Calculated properties

When adsorbed CH3 on amorphous HfO2 at an OH coverage of 6.7 groups per nm² (undissociated, 0.84 molecules/nm²) is calculated with r²SCAN+rVV10 (remark: one small patch, and a learned potential made the glass), the surface deformation energy is 0.01 eV, the ΔE_def of the adsorbate is 0.00 eV, the interaction energy of the strained adsorbate and surface in the distortion/interaction analysis is -0.23 eV, the change in nonlocal dispersion energy on adsorption is -0.10 eV, the ΔZPVE upon adsorption is 0.05 eV and the maximum adsorbate vibrational wavenumber (harmonic approximation) is 3277 cm-1.

We ran PBE0-D3(BJ)//ωB97X-D3(BJ) on the silylation channel of the gas-phase MoO2Br2 + SiH2Cl2 reaction leading to MoO2(SiHCl2)Br + HBr (remark: not checked against measurements; a species has a lower, rearranged form) and found that its 298 K reaction enthalpy is 114.3 kJ/mol.

We ran RPBE-D3//r²SCAN+rVV10 on HfCp(NMe2)3 adsorbed on hydroxylated anatase TiO2(001), with 4.7 terminal OH per nm² (coverage 0.78 per nm², intact) (remark: not checked against measurements; the real surface's reconstruction is left out; at best metastable, as a reacted form is lower in r2SCAN+rVV10) and found that its energy of adsorption, negative when adsorption is favorable is -0.84 eV.

When tetragonal (P42/nmc) Hf0.75Zr0.25O2 with Sr on 3.12% of the cation sites and compensating vacancies on 1.56% of the O sites (stress-free, one quasi-random Hf23Zr8SrO63 cell) is calculated with HSE (remark: not checked against measurements; the tetragonal cell is distorted, and is tetragonal only on average), the average ion-clamped dielectric constant ε_∞ is 4.47.

We ran LAK on BaPb3 (R-3m) (after r2SCAN structural relaxation) and found that its a-axis ρ₀λ figure of merit in the constant-mean-free-path approximation is 34.3 ×10⁻¹⁶ Ω m², its c-axis ρ₀λ figure of merit in the constant-mean-free-path approximation is 12.5 ×10⁻¹⁶ Ω m² and its ρλ product (constant mean free path, from the direction-averaged conductivity) is 21.7 ×10⁻¹⁶ Ω m².

We ran GGA-PBEsol on the point defect Si_i in OsSi (osmium monosilicide) (Pm-3m) (remark: the same calculation in r2SCAN missed its lab check on diffusion in compounds) and found that its diffusion energy barrier is 0.03 eV and its activation enthalpy of diffusion, ΔH_f + ΔH_m, at stoichiometry and 300 °C is 6.77 eV.

When the point defect Ni_Sn in rutile tin(IV) oxide is calculated with HSE (remark: this method missed its lab check), the lowest charge state that is stable is -2 e.

When a surface Al atom (bonded to 3 O, and to Cl of the adsorbate; 0.4 Å above the adsorbate-free surface's top heavy atom; one of 3 alike) beside intact adsorbed TiCl4 on clean α-Al2O3(0001) surface (0.73 nm⁻² coverage) is calculated with HSE06 ΔSCF on r²SCAN+rVV10 geometries (remark: its lab check passed, but had no case like this; partly dissociated, with a bond stretched by over 18%), the Al 2p3/2 binding energy shift relative to the substrate peak is 0.45 eV.

When the I-transfer step from adsorbed Al(CH3)I to the Mo(111) surface, Al(CH3)I* → Al(CH3)* + I* is calculated with RPBE//rev-vdW-DF2 (remark: no saddle, as the path falls straight to the products), the top of the proposed energy profile, referenced to the adsorbed reactant is 0.10 eV.

When wurtzite GaN alloyed with Y at 4.17% of the cation sites (0 GPa, one Ga46Y2N48 quasirandom supercell, lowest of the unconstrained ferroelectric switching paths found, 48 formula units) is calculated with r²SCAN+rVV10, the volume per cation site (TS) is 23.70 Å3, the c/a ratio at the transition state is 1.653 and the calculated energy gap (at the transition state) is 2.16 eV.

We ran ωB97M(2)//PBE0-D3(BJ) on the gas-phase reaction ZrEtCl3 → ZrCl3 + Et (remark: not checked against measurements) and found that its enthalpy of bond dissociation at 298 K is 275.1 kJ/mol.

We ran r²SCAN+rVV10 on an inhibitor layer of pivalic acid (bound by tBuCOOH + OH* → C5H9O2* + H2O) on amorphous SiO2 with 4.1×10¹⁴ OH/cm² (1.45 nm² supercell, coverage of 0.7 molecules/nm²) (remark: one patch of a glass that a learned potential made; the slab has a lower form) and found that its projected vdW area of the molecules per unit surface area, overlaps counted once is 0.21, its largest opening diameter is 10.6 Å and its average adsorbate height above the surface (to the top atom of each molecule) is 3.3 Å.

We ran transition-state theory on rev-vdW-DF2//r²SCAN+rVV10 on tricarbonyl(trimethylenemethane)ruthenium adsorbed on a full inhibitor layer of trichloro(propyl)silane (bound by Si(nPr)Cl3 → SiC3H7Cl* + 2 Cl*; 1.3 per nm²), less one molecule per cell, on clean (0001) facet of Ru (1.57 nm² supercell, gas pressure 10 Pa) (remark: not checked against measurements; with estimated vibrations) and found that its log10(equilibrium coverage) of the molecularly adsorbed species at 250 °C, as a fraction of sites and with reactions neglected is 0.0.

We ran HSE on Mn on Ga's site in InGaZnO4 (P2/m) (with its cations ordered, in its lowest form at each charge) (remark: the supercell may bias an open shell's anisotropy; not checked against measurements) and found that its (+1/0) charge transition level above the VBM at -1.5% hydrostatic volume change is 1.063 eV, its (+1/0) charge transition level above the VBM at +1.5% hydrostatic volume change is 1.068 eV, its ε(+1/0) − E_VBM at -2% biaxial (001) strain is 1.301 eV, its ε(+1/0) − E_VBM at +2% biaxial (001) strain is 0.877 eV, its Fermi level above E_V at which the stable charge state changes between +1 and 0, at -1% strain under uniaxial stress along [100] is 1.116 eV and its Fermi level above E_V at which the stable charge state changes between +1 and 0, at +1% strain under uniaxial stress along [100] is 1.018 eV.

When gaseous Ru(CO)3 is calculated with PBE0-D3(BJ), the minimum Ru-C distance from the central atom to a ligand is 1.799 Å, the longest Ru–C distance from central atom to ligand is 1.918 Å, the intrinsic atomic orbital charge on the central Ru is 0.17 e and the Bader charge of the central Ru atom is 0.53 e.

When an isolated slab with 6 metal-atom layers built from bulk P21/c ZrO2 in the (100) orientation (NH3 coverage of 1 per 28 Å² on each side) is calculated with r²SCAN+rVV10 (remark: not checked against measurements), the cation-plane spacing d(1–2), numbered from the outermost plane, mean of top and bottom is 2.229 Å, the cation-plane spacing d(2–3), numbered from the outermost plane, mean of top and bottom is 2.807 Å and the cation-plane spacing d(3–4), numbered from the outermost plane, mean of top and bottom is 2.257 Å.

When N_O in amorphous In-Ga-Zn-O (In:Ga:Zn = 1:3:2) (O site, original bond lengths Ga–O 1.79 Å, Zn–O 1.94 and 2.10 Å, In–O 2.41 Å, E_F at the CBM, referenced to ½N2 and ½O2) is calculated with HSE (remark: a learned potential made the glass; not checked against measurements, and a related check on crystals missed; one site in one model), the E^f (q = -1) is 3.87 eV.

When the gas-phase dissociative electron attachment e⁻ + SiMe2(OSiMe3) → SiMe2 + OSiMe3⁻ is calculated with CCSD(T)//ωB97X-D3(BJ) (remark: not checked against measurements), the 0 K thermochemical threshold energy is 1.56 eV.

We ran HSE06 on r²SCAN geometries on a Ga atom (bonded to 6 O; 3.97 Å from the defect) at interstitial H (charge -1; as H on metal; nearest metals In at 1.8 Å, Ga at 2.1 Å, Ga at 3.1 Å, Ga at 3.4 Å and Ga at 3.7 Å) in amorphous In-Ga-O with In:Ga = 1:2 (remark: such values missed their lab check; a learned potential made the glass; usually not the lowest form at this charge) and found that its C_Q(⁷¹Ga) is 13.6 MHz.

When a C atom (bonded to 3 F and C) of intact adsorbed CF3COOH on bare TiN(100) (coverage 0.86 per nm²) is calculated with PBEsol ΔSCF on r²SCAN+rVV10 geometries (remark: not checked against measurements; at best metastable, as a reacted form is lower), the vacuum-referenced C 1s binding-energy shift (work function of the adsorbate-free surface added) vs. gas-phase CF3COOH (C bonded to 3 F and C) is -3.63 eV.

We ran RPBE//r²SCAN+rVV10 on the removal of one surface atom as Cu(g) on S adsorbed on clean Cu(111), coverage 6.1 nm⁻² (0.66 nm² surface cell) (remark: not checked against measurements; an upper bound) and found that its ΔE_removal at the most favorable site found, with any ligands drawn from the surface is 3.44 eV.

When a Zn atom (bonded to 4 O at 1.92 to 2.21 Å) in amorphous indium gallium zinc oxide with an atomic ratio of In:Ga:Zn = 3:1:1 (melt-quench model no. 2, without defects) is calculated with HSE06 on r²SCAN geometries (remark: such values missed their lab check; a learned potential made the glass), the ⁶⁷Zn NMR quadrupolar coupling parameter C_Q is 25.1 MHz.

We ran ωB97M-V without VV10//ωB97X-D3(BJ) on gaseous IrCp(thf) (name: (cyclopentadienyl)(tetrahydrofuran)iridium) (remark: a ground state's spin is unsure) and found that its permanent dipole moment (PDM) is 5.26 D.

We ran transition-state theory on HSE06-D3(BJ)//r²SCAN+rVV10 on SiCl4 adsorbed on Si(100)-p(2×2) (bare surface, buckled dimers) (1.18 nm² supercell, gas pressure 10 Pa) (remark: not checked against measurements) and found that its log10(equilibrium coverage) of the molecularly adsorbed species at 250 °C, as a fraction of sites and with reactions neglected is -6.4.